Simulation summary

Ag3CeBi2 in P-3m1 was studied in DFT (LDA), where its N(E) within ~0.2 eV of E_F equals 2.022 states/eV per atom, its spin polarisation of the electronic states near the Fermi level equals 90.48 % and its highest spin magnetic moment among all atomic sites equals 0.850 μ_B.
Al2Cu in C2/m was studied in r²SCAN+SOC, where its N(E) within ~0.2 eV of E_F equals 0.290 states/eV per atom.
Within MS2, TaPt2 in I4/mmm is found to have a N(E) within ~0.2 eV of E_F of 0.406 states/eV per atom and a mean Fermi speed of 5.101 10⁵ m/s.
Within AM05, HfNi6Ge in P-6m2 is found to have a N(E) within ~0.2 eV of E_F of 0.489 states/eV per atom.
Within AM05, Zn3Al in Cmmm (remark: doubtful) is found to have a N(E) within ~0.2 eV of E_F of 0.256 states/eV per atom.
Within r²SCAN+rVV10, delafossite PdCoO2 is found to have a N(E) within ~0.2 eV of E_F of 0.127 states/eV per atom.
W4CuGa in I422 was studied in DFT (LDA), where its N(E) within ~0.2 eV of E_F equals 0.596 states/eV per atom.
Within DFT (LDA), Au2In in Cmcm is found to have a N(E) within ~0.2 eV of E_F of 0.318 states/eV per atom.
Within DFT-PBEsol, Ti2Cu2InGa in P-6m2 (lattice parameters set to Ti2Pd2InGa values) is found to have a N(E) within ~0.2 eV of E_F of 0.853 states/eV per atom, an unscreened plasma energy averaged over polarisation directions of 3.895 eV, an in-plane Drude plasma frequency of 2.339 eV, an unscreened plasma frequency along c of 5.880 eV, a bulk resistivity × MFP, directional mean of 11.58 10⁻¹⁶ Ω m² and a (ρλ)_ab of 29.05 10⁻¹⁶ Ω m².
As measured, CoPt (CuAuI type, P4/mmm) has an ordered moment of 1.6 μB (for Co, atomically ordered). Within r²SCAN-L, CoPt in Pmma is found to have a N(E) within ~0.2 eV of E_F of 0.976 states/eV per atom, a mean Fermi speed of 3.168 10⁵ m/s, a spin polarisation of the electronic states near the Fermi level of -66.44 % and a highest spin magnetic moment among all atomic sites of 2.015 μ_B.
Sn2SSeTe2 in P3m1 (-1% (0001) biaxial strain) was studied in r²SCAN+D3(BJ), where its N(E) within ~0.2 eV of E_F equals 0.202 states/eV per atom, its energy relative to the unstrained structure equals 2.012 meV atom⁻¹ and its mean in-plane normal stress in the tension-positive convention equals -1.066 GPa.
Within DFT-HSE06, Ir2PdGa3 in P4/mmm is found to have a N(E) within ~0.2 eV of E_F of 0.191 states/eV per atom.